Calculated properties

r²SCAN+U gives NaFeIn₂F₆ (Fm3̄m) an E_f of -2.4 eV atom⁻¹.
DFT-r2SCAN predicts that TaW (P-1) has an E_f of -0.1 eV atom⁻¹.
DFT-r2SCAN gives NaBaCuF6 (P312) an E_f of -2.8 eV atom⁻¹.
r²SCAN+rVV10 gives RbY₂InSe₄ (P6̄m2) an E_f of -1.8 eV atom⁻¹.
r²SCAN+rVV10 gives C2H8I2N4S2 (C2/c) an E_f of -0.2 eV atom⁻¹.
r²SCAN+U+rVV10 gives Cs₂TlWCl₆ (Fm3̄m) an E_f of -1.6 eV atom⁻¹.
DFT-r2SCAN predicts that LiAg₂NpSe₄ (P2/m) has an E_f of -0.9 eV atom⁻¹.
r²SCAN+rVV10 gives CuC₅N₂H₅I (P1̄) an E_f of -0.1 eV atom⁻¹.
DFT-r2SCAN gives In₃ZrS₆ (P2₁/m) an E_f of -1.0 eV atom⁻¹.
DFT-r2SCAN predicts that Ti₃TaGe₂C₂ (P3m1) has an E_f of -0.8 eV atom⁻¹.
r²SCAN+U+rVV10 gives KMnInBr₄ (P2₁/m) an E_f of -1.3 eV atom⁻¹.
DFT-r2SCAN predicts that K₂HgNpO₆ (C2/m) has an E_f of -1.9 eV atom⁻¹.
r²SCAN+rVV10 predicts that Ba₆N₃Se (P2₁/m) has an E_f of -1.0 eV atom⁻¹.
DFT-r2SCAN predicts that Mg₂NiAu (P4/mmm) has an E_f of -0.3 eV atom⁻¹.
r²SCAN+U gives RbCeSi₂O₆ (C2/c) an E_f of -3.2 eV atom⁻¹.
r²SCAN+rVV10 gives C₁₄H₁₀BrN₃ (Cc) an E_f of 0.1 eV atom⁻¹.